1. tetragonal CuIn5Sc [#123]: r2SCAN meta-GGA formation energy per atom -0.22 eV/atom
2. triclinic BrC2CaYb [#2]: r2SCAN meta-GGA ε′(633 nm) 1.0, ε2 at 633 nm 1.9